Simulation summary

Task: estimate the rigid-ion Morse (force field) result for ZrSnGe2O8 (P-1) (remark: doubtful: the cell and its end members may not have kept one structure).
Answer: enthalpy of mixing ΔH_mix from the P21/c end members SnGeO4 and ZrGeO4 -5.684 meV atom⁻¹